First-principles data

Calculations on the etch step (*Si)2(*SiH)GeF + HF(g) → (*Si)2GeF2 + *SiH2 (HF breaking the Ge-Si dimer bond; Ge in place of the reacting Si atom) on Si(100)-(2×1):H with one H on each dimer atom (surface area of 1.18 nm² per cell) with transition-state theory on ωB97M-V//r2SCAN+rVV10 with a CCSD(T) cluster correction (remark: r2SCAN+rVV10 missed its lab check on barriers) yield a log10 r (r in s⁻¹ per free site) from the gas phase at 1 Torr, 25 °C of -20.5, a log10 r (r in s⁻¹ per free site) from the gas phase at 1 Torr, 250 °C of -10.3, a log10 r (r in s⁻¹ per free site) from the gas phase at 1 Torr, 600 °C of -4.8, a log10(k/s⁻¹) from the adsorbed state at 25 °C of -17.2, a log10(k/s⁻¹) from the adsorbed state at 250 °C of -4.4 and a log10(k/s⁻¹) from the adsorbed state at 600 °C of 2.5.

Calculations on the etch step (*NH)3SiF + H2O(g) → (*NH)2SiF(OH) + *NH2 (H2O breaking the Si-N back bond; NH in place of three of the site's O neighbours) on α-cristobalite SiO2(101) with 4.9 Q3 silanols per nm² (surface area of 1.63 nm² per cell) with transition-state theory on RPBE//r2SCAN+rVV10 (remark: r2SCAN+rVV10 missed its lab check on barriers) yield a log10 r (r in s⁻¹ per free site) from the gas phase at 1 Torr, 25 °C of -18.0, a log10 r (r in s⁻¹ per free site) from the gas phase at 1 Torr, 250 °C of -9.6, a log10 r (r in s⁻¹ per free site) from the gas phase at 1 Torr, 600 °C of -5.0, a log10(k/s⁻¹) from the adsorbed state at 25 °C of -12.3, a log10(k/s⁻¹) from the adsorbed state at 250 °C of -1.9 and a log10(k/s⁻¹) from the adsorbed state at 600 °C of 3.6.

With transition-state theory on HSE06-D3(BJ)//r2SCAN+rVV10, we obtain for the reaction Si2H6(g) + H* → SiH3* + SiH4(g) (exchange with a surface group; the two bonds swap partners) at a surface Ge atom on H-covered Ge(001)-2×1 (2.56 nm² cell) (remark: not checked against measurements) a log10 r (r in s⁻¹ per free site), from the gas phase at 1 Torr and 300 °C of -12.4, a log10 r (r in s⁻¹ per free site), from the gas phase at 1 Torr and 400 °C of -10.0, a log10 r (r in s⁻¹ per free site), from the gas phase at 1 Torr and 500 °C of -8.3, a log10(k/s⁻¹) from the adsorbed state at 300 °C of -6.3, a log10(k/s⁻¹) from the adsorbed state at 400 °C of -3.4 and a log10(k/s⁻¹) from the adsorbed state at 500 °C of -1.2.